DFT results

| compound | symmetry | case | functional | remark | result | observed |
|---|---|---|---|---|---|---|
| PtSnZrSe6 | P3m1, #156 | under biaxial strain of +3% in the (0001) plane | HSE06+D3 | - | theoretical minimum direct energy gap 1.234 eV; strain energy 20.13 meV per atom; mean in-plane stress (negative in compression) 4.167 GPa | - |
| Sr2LiZn2Sb3 | P63/mmc | at 0.5 GPa | DFT (PBEsol) | - | atomic volume 26.4 Å³ per atom | - |
| C2H7NS | Cc | at 1.5 GPa | HSE06+D3 | - | theoretical bandgap energy 5.02 eV | - |
| ordered SrS0.5Te0.5 | P4/nmm, #129 | - | DFT (PBEsol) | - | harmonic average of the effective mass of holes over crystal directions 0.686 mₑ | - |
| Cs3Ag2I | P4/mmm | -1.5% uniaxial strain along [100] | MACE-MPA-0 (machine-learned potential) | - | strain energy 0.555 meV per atom; tension-positive uniaxial stress -0.251 GPa | - |
| VZrRuN2 | R3m, #160 | - | DFT-LDA | - | theoretical bandgap energy 0.00 eV | - |
| GeH3BCl5NSi | P21/m | - | r²SCAN+D3(BJ) | - | theoretical density 2.136 g cm⁻³; average nearest-neighbor distance 1.685 Å; a-axis lattice constant 7.511 Å; b-axis length 6.884 Å; cell parameter along the c axis 9.208 Å; β (conventional cell) 92.58 deg | - |
| C8H26Al2N4 | P-1, #2 | under biaxial strain of +2% in the (001) plane | HSE06+D3 | - | theoretical minimum direct energy gap 5.119 eV | - |
| Ga2Co4MnV | R-3m, #166 | ordering with R-3m symmetry, 50% of pairs unlike | PET-OMat-S (machine-learned potential) | - | elastic stiffness c44 69.39 GPa; maximum phonon frequency at Γ (simulation cell) 270.8 cm^-1; relative energy vs. the R-3m ordering with 100% heteroatomic pairs 53.25 meV per atom; ν (Hill average) 0.299; speed of sound (longitudinal, polycrystalline) 5.766 km/s; transverse sound velocity v_t of the polycrystalline aggregate 3.087 km/s | - |
| ZnCu2GeSTe3 | Aem2, #39 | - | PET-MAD-S 1.6 (machine-learned potential) | - | bulk modulus K 56 GPa | - |
| In2YAgI6 | R3, #146 | - | SevenNet-l3i5 (machine-learned potential) | - | Hill-averaged shear modulus G_H 2.69 GPa; VRH-averaged elastic modulus E 7.03 GPa; elastic stiffness c11 17.25 GPa; elastic stiffness c12 10.15 GPa; elastic stiffness c13 1.90 GPa; elastic stiffness c33 5.29 GPa | - |
| Cu3Al2GaSe6 | C2 | on the lattice of Cu3Al2InSe6 | HSE06+D3 | - | theoretical minimum direct energy gap 1.443 eV | - |
| CdCoAl4O8 | F-43m | - | PET-OMat-S (machine-learned potential) | - | Hill-averaged shear modulus G_H 76.32 GPa; VRH-averaged elastic modulus E 200.3 GPa; elastic stiffness c11 238.7 GPa; elastic stiffness c12 147.2 GPa; elastic stiffness c44 107.5 GPa; ν (Hill average) 0.312 | - |
| CuAuPt4Co2 | P4mm, #99 | under biaxial strain of -3% in the (110) plane | DFT (PBEsol) | - | atomic volume 13.5 Å³ per atom | - |
| orthorhombic CrYO3 | - | - | WC | not the ground state | largest local magnetic moment (spin contribution) 2.539 μB | ordered moment = 2.96 μB (for Cr, 4.2 K) |
| AlZn4Cu5 | P4/mmm, #123 | - | hybrid DFT (HSE06) | doubtful: it includes the strain energy of another functional's geometry | ΔH_f -0.14 eV/atom | - |